Formula & Space group & Theory & Energy of mixing from CoNi3 and CoRu3 in the P4/mmm structure [meV/atom] & Poisson's ratio (Hill average) & Longitudinal speed of sound in a polycrystal [km/s] & Transverse speed of sound in a polycrystal [km/s] & Elastic Debye temperature [K] \\
\hline
Co₂NiRu₅ & I4/mmm & PBEsol & 42.78 & 0.274 & 6.681 & 3.730 & 536.7 \\